Calculated properties

* m-hafnium dioxide, Ca on the Hf site (Ca_{Hf}), charge -1, spin 1/2, about C1 symmetry, nucleus: Hf with 7 O at 2.04 to 2.20 Å, 2.09 Å from the atom with the most spin: r²SCAN on HSE06 geometries (remark: this charge is never the stable one; the isotropic part lacks core polarization) isotropic ¹⁷⁷Hf hyperfine coupling a -21.0 MHz, axial ¹⁷⁷Hf hyperfine coupling b (A∥ = a + 2b) -0.70 MHz